Calculated properties

BeZnS2 [P-4m2, no. 115] | DFT (r2SCAN) | low-frequency dielectric constant: 8